amorphous InGaZnO4 of low density (4.75 g/cm³), O atom (neighbours Ga at 1.79 Å (which has 3 O), Zn at 1.92 Å (4 O), In at 2.15 Å (5 O); 2.66 Å from the defect) at an O vacancy (charge +1; the missing O was bonded to 1 In and 2 Ga; nearest metals Ga at 1.9 Å, In at 2.2 Å, Ga at 2.6 Å, Zn at 3.2 Å and Zn at 3.3 Å) / HSE06 on r2SCAN geometries (remark: not checked against measurements; a learned potential made the glass; this form is never the stable one in HSE06) / A_iso(¹⁷O): -54.0 MHz / ¹⁷O HFC tensor principal value of least magnitude: -42.3 MHz / ¹⁷O HFC tensor principal value of intermediate magnitude: -43.0 MHz / largest-magnitude principal component of the oxygen-17 hyperfine interaction: -76.6 MHz